formula & space group & case & functional & remark & highest optical phonon frequency at Γ [cm⁻¹] \\
\hline
BaSn2 & No. 74 & - & GGA-PBEsol & without LO-TO splitting & 132 \\
L12 Fe3Ge & - & -1% uniaxial strain along [111] & SevenNet-0 (machine-learned potential) & without LO-TO splitting & 216 \\